At the r2SCAN on r2SCAN+rVV10 geometries level, a free-standing (101) film of 6 cation layers cut from tetragonal (P42/nmc) ZrO2 (indexed on a 3.6 × 3.6 × 5.2 Å cell, with 2 H2O taken up on each face, doped with 2 Gd for Zr and 1 O vacancy per 45 Å² cell, dopants in the outermost cation layer) (remark: not checked against measurements) shows a dopant solution energy (bixbyite Gd₂O₃ consumed, monoclinic ZrO₂ formed) of -0.660 eV per Gd.
According to LDA on r2SCAN+rVV10 geometries, a free-standing (111) slab of polar orthorhombic (Pca21) HfO₂ with 6 cation layers (P ∥ c, 1 × (OH⁻ at +P, H⁺ at −P), 2 Gd_Hf + 1 V_O per 45 Å² cell, dopants mid-film) (remark: not checked against measurements; the doped film is only metastable) has a dopant solution energy (bixbyite Gd₂O₃ consumed, monoclinic HfO₂ formed) of 0.165 eV per Gd.
According to one-shot HSE06 on r2SCAN+rVV10 orbitals and geometries, a free-standing (010) slab of polar orthorhombic (Pca21) Hf₀.₅Zr₀.₅O₂ with 6 cation layers (polar axis c, alternating Hf and Zr cation planes, 2×1 surface supercell, unpassivated, 2 Gd_Hf + 1 V_O per 53 Å² cell, dopants in the middle layers) (remark: not checked against measurements; the doped film is only metastable; includes a rearrangement of a face) has a dopant solution energy (bixbyite Gd₂O₃ consumed, monoclinic HfO₂ formed) of -0.154 eV per Gd.